Computed values

Crystal; Space group; Functional; Result
orthorhombic Sr6PdZn5; Cmmm, No. 65; DFT (r2SCAN); "elastic tensor component C11 55.3 GPa; elastic tensor component C12 16.6 GPa; elastic tensor component C13 21.2 GPa; elastic tensor component C22 55.3 GPa; elastic tensor component C23 21.5 GPa; elastic tensor component C33 46.9 GPa"
cubic CaYIr; F-43m, No. 216; DFT (r2SCAN); E_coh (SOC) 4.69 eV/atom